orthorhombic GeS (space group Pnma) by r²SCAN+rVV10 -> bulk modulus 31 GPa [expt.: bulk modulus 40.7 GPa (alpha-SnS type)]
tetragonal ScFe8In4 (space group I4/mmm) by r²SCAN -> bulk modulus 115 GPa
rhombohedral NaSr3SbO6 (space group R-3c) by r²SCAN -> bulk modulus 99 GPa
Ca5V3O12 (space group P212121) by r²SCAN+U -> bulk modulus 57 GPa